Simulation summary

With r2SCANh, we obtain for cubic Ba6ZrO8 [Fm-3m, No. 225] a computed minimum direct band gap of 3.741 eV. With M06-SX, we obtain for InBiV2O8 [I-4] a computed minimum direct band gap of 4.136 eV. With HSE06 hybrid DFT, we obtain for hexagonal KCuSe [P63/mmc, No. 194] a computed minimum direct band gap of 1.375 eV and a median energy of optical transitions of 5.448 eV. Calculations on triclinic C6H12Cl2HgN4O3 [P-1, No. 2] with HSE06+D3 yield a computed minimum direct band gap of 4.424 eV. Calculations on rhombohedral TiSn3S7Se [R3m, No. 160] (-1% uniaxial strain along [0001]) with evGW@r2SCAN yield a computed minimum direct band gap of 1.640 eV. Calculations on tetragonal In2SnF4 [I4/mmm, No. 139] with GW (G0W0@PBEsol) yield a computed minimum direct band gap of 3.107 eV and a median energy of optical transitions of 5.043 eV. Calculations on monoclinic Cd2Sn3O8 [C2/m, No. 12] with GGA-PBEsol yield a computed minimum direct band gap of 1.150 eV. With r2SCAN0, we obtain for triclinic C8H12Se4 [P-1, No. 2] a computed minimum direct band gap of 2.977 eV.